Simulation summary

Formula, Symmetry, Method, Result
ordered Mg2In0.5Ga0.5, P4/mmm, DFT (r2SCAN), mean Bader basin volume (Mg) 9.0 Å³; mean Bader basin volume (In) 56.8 Å³; mean Bader basin volume (Ga) 52.1 Å³
Rb3K3ZnF8, R-3m, DFT (r2SCAN), volume 20.3 Å³ per atom
lithium astatide, P6_3mc, r2SCAN with spin–orbit coupling, valence spin splitting 0.00 meV; conduction spin splitting 0.00 meV
C8H4K2O4, P21/c, r2SCAN+rVV10, elastic constant (C44) 9.4 GPa; elastic constant (C55) 16.2 GPa; elastic constant (C66) 5.7 GPa; elastic constant (C15) 2.0 GPa; elastic constant (C25) -2.6 GPa; elastic constant (C35) -8.3 GPa